DFT-PBE gives Ti3VO8 in Immm (remark: doubtful) a density of states within about 0.4 eV of the Fermi level of 0.280 states/eV per atom and a spin polarisation near the Fermi level of 90.41 %. Experimentally, Mn0.25NbS2 (alloy) has an ordered moment of 3.4 μB (for Mn, 4.2 K). DFT-PBE gives Nb4MnS8 in P6_3/mmc (remark: not the ground state) a density of states within about 0.4 eV of the Fermi level of 0.388 states/eV per atom, a spin polarisation near the Fermi level of 26.26 % and a largest spin moment on one atom of 3.169 μB. PW91 gives BaPb3Al2Bi2O12 in I4mm (remark: doubtful) a density of states within about 0.4 eV of the Fermi level of 0.092 states/eV per atom. r2SCAN+rVV10 gives PdPtGeSi in Pm (-2.4% axial strain in the [001] direction) a density of states within about 0.4 eV of the Fermi level of 0.253 states/eV per atom. DFT (LDA) gives Ga4GeTe8 in C2/m a density of states within about 0.4 eV of the Fermi level of 0.266 states/eV per atom. DFT (LDA) predicts that Ta4WTiC6 in C2/m ((100)-plane biaxial strain: +2.4%, cell clamped out of plane) has a density of states within about 0.4 eV of the Fermi level of 0.354 states/eV per atom. DFT (LDA) gives TaSnS4 in P-3m1 (remark: doubtful) a density of states within about 0.4 eV of the Fermi level of 0.393 states/eV per atom. PBE+D3(BJ) gives Li in Im-3m (started as I-43d) a density of states within about 0.4 eV of the Fermi level of 0.450 states/eV per atom and an energy relative to the bcc structure of 0.25 meV/atom. DFT-PBEsol gives RhCu3Al8 in C2 a density of states within about 0.4 eV of the Fermi level of 0.362 states/eV per atom. DFT-PBE predicts that YFeNi4Se8 in F-43m has a density of states within about 0.4 eV of the Fermi level of 0.607 states/eV per atom, a spin polarisation near the Fermi level of 33.42 % and a largest spin moment on one atom of 2.886 μB. PW91 gives CsW2O6 in Fd-3m (+2% biaxial strain in the (001) plane) a density of states within about 0.4 eV of the Fermi level of 0.504 states/eV per atom. Measurements on unstrained MnS2 (pyrite, Pa-3) find an ordered moment of 5 μB (for Mn). DFT-PBE gives manganese disulphide in Fd-3m (under uniaxial strain of +1.5% in the [111] direction, other dimensions fixed) a density of states within about 0.4 eV of the Fermi level of 0.336 states/eV per atom, a spin polarisation near the Fermi level of -13.47 % and a largest spin moment on one atom of 2.800 μB.